Computed values

* Ni3Si (space group Pm-3m, no. 221), S_i center, ground-state configuration, S adjacent to 6 Ni and 2 Si: r²SCAN (remark: rough, from a coarse k-mesh) relaxation volume ΔV_rel 21.1 Å³
* cubic In2O3, (Mg_In + Mg_In) complex, lowest-energy configuration for each charge state: r²SCAN (remark: the pair may not be bound; not checked against measurements) relaxation volume (charge state -2, electron reservoir at the VBM) -7.2 Å³, relaxation volume for q = -2, EF at the CBM -18.0 Å³, lower bound over defect orientations of the formation energy change per unit tensile biaxial strain in the (001) plane, charge -2, Fermi level at VBM 74 meV/%, largest (most positive) strain derivative of the formation energy among defect orientations, (001) biaxial tension, charge state -2, Fermi level at the valence band maximum 78 meV/%, strain derivative of the defect formation energy for uniaxial stress along [110] (tensile strain positive), charge state -2, EF at the VBM, minimum over defect orientations 20 meV/%, strain coefficient of the formation energy (tension positive) for uniaxial loading along [110] with free lateral relaxation, most positive over orientations, charge -2, Fermi level at EV 32 meV/%
* sinoite (Si2N2O), (B_Si + O_N) complex, lowest-energy configuration for each charge state: r²SCAN (remark: the pair may not be bound; not checked against measurements) relaxation volume (charge state -2, electron reservoir at the VBM) 2.9 Å³, relaxation volume for q = -2, EF at the CBM -18.4 Å³, biaxial strain coefficient of the formation energy ((001) plane, tensile strain positive) in charge state -2, Fermi energy at the valence-band maximum -167 meV/%, ∂E_form/∂ε for [100] uniaxial loading with free lateral relaxation, tensile strain positive, charge -2, Fermi energy at the VBM -49 meV/%
* α-quartz SiO2 (space group P3221, no. 154), (V_Si + H_i) complex, lowest-energy configuration for each charge state: HSEsol (remark: depends on the cell's size; not checked against measurements) relaxation volume in charge state 0 -4.0 Å³
* zinc-blende ZnSe, (V_Se + V_Se) complex, lowest-energy configuration for each charge state: DD-r2SCAN (remark: the pair may not be bound; not checked against measurements) relaxation volume (charge state +4, electron reservoir at the VBM) 55.4 Å³, relaxation volume for q = +4, EF at the CBM 100.3 Å³, lower bound over defect orientations of the formation energy change per unit tensile biaxial strain in the (001) plane, charge +4, Fermi level at VBM -192 meV/%, largest (most positive) strain derivative of the formation energy among defect orientations, (001) biaxial tension, charge state +4, Fermi level at the valence band maximum -188 meV/%, strain derivative of the defect formation energy for uniaxial stress along [110] (tensile strain positive), charge state +4, EF at the VBM, minimum over defect orientations -102 meV/%, strain coefficient of the formation energy (tension positive) for uniaxial loading along [110] with free lateral relaxation, most positive over orientations, charge +4, Fermi level at EV -88 meV/%
* diamond cubic Si, (S_Si + Sb_Si) complex, lowest-energy configuration for each charge state: DD-r2SCAN relaxation volume (charge state +1, electron reservoir at the VBM) 10.8 Å³, relaxation volume for q = +1, EF at the CBM 8.1 Å³, biaxial strain coefficient of the formation energy ((001) plane, tensile strain positive) in charge state +1, Fermi energy at the valence-band maximum -84 meV/%, strain derivative of the defect formation energy for uniaxial stress along [110] (tensile strain positive), charge state +1, EF at the VBM, minimum over defect orientations -88 meV/%, strain coefficient of the formation energy (tension positive) for uniaxial loading along [110] with free lateral relaxation, most positive over orientations, charge +1, Fermi level at EV 9 meV/%
* ferroelectric orthorhombic HfO2, (N_O + Sr_Hf) complex, lowest-energy configuration for each charge state: r²SCAN (remark: not checked against measurements) relaxation volume in charge state 0 16.1 Å³
* ZrAl (space group Cmcm, no. 63), (N_i + V_Al) complex, in a hole beside the vacant site: r²SCAN relaxation volume in a 192-site supercell -3.5 Å³, minimum interatomic distance between the defect atom and Al 2.08 angstrom, offset of the N atom from the centre of the vacant lattice site 2.17 angstrom